1. TaWSe4, sheet: PBE lattice constant a 3.404 Å, lattice constant b 5.902 Å, height between the outermost atoms 3.384 Å
2. CdHgS2 (space group P-4m2, No. 115), point defect Zn_Cd, 1-in-8 replacement: r2SCAN lattice constant a 4.161 Å, lattice constant c 5.860 Å, mean distance from the doped site to its 4 nearest neighbours 2.356 Å, change in volume per atom -1.716 %
3. Ti2Al5 (space group R-3m): PBEsol lattice constant a 2.878 Å, lattice constant c 48.05 Å
4. MoReS3Se (space group P3m1), P substituting for Se, under -3% of biaxial strain in the (0001) plane, 1 in 4: PBE+D3(BJ) lattice constant a 3.041 Å, lattice constant c 12.48 Å, mean distance from the doped site to its 3 nearest neighbours 2.451 Å, change in volume per atom -1.097 %
5. HfN4TiZr2 (space group Pmm2, No. 25), point defect Bi_Zr (site 2 of 2), 12.5% Bi doping: PBE lattice constant a 3.210 Å, lattice constant b 4.556 Å, lattice constant c 6.439 Å, mean distance from the doped site to its 6 nearest neighbours 2.367 Å, change in volume per atom 2.697 %
6. CuMnSb (space group I-4m2, No. 119): PBEsol lattice constant a 4.239 Å, lattice constant c 5.951 Å
7. orthorhombic copper germanium selenide: r2SCAN lattice constant a 3.986 Å, lattice constant b 11.73 Å, lattice constant c 5.540 Å, density 5.600 g/cm³, mean distance to the nearest neighbour 2.386 Å, shortest distance between two atoms 2.375 Å [observed: a = 5.589, c = 5.485 Å (298 K, on the paper's own axes), density = 5.57 g/cm³]
8. In2SSi (space group R3m, No. 160): LDA lattice constant a 4.255 Å, lattice constant c 20.08 Å